First-principles data

r2SCAN run on PdNi3, (110) film, about 8 Å thick ({111} on the underlying cubic axes), with Pt for the outermost Pd finished: D(E) averaged from about 0.2 eV below to about 0.2 eV above E_F = 1.015 states/eV per atom, spin polarization ratio near the Fermi energy = -69.19 %, highest spin magnetic moment among all atomic sites = 0.943 μB
LDA run on tetragonal CoFe2Ni (space group P4/mmm), (1 1 0) face, 3.4 Å thick finished: D(E) averaged from about 0.2 eV below to about 0.2 eV above E_F = 1.356 states/eV per atom, spin polarization ratio near the Fermi energy = -55.51 %, highest spin magnetic moment among all atomic sites = 2.630 μB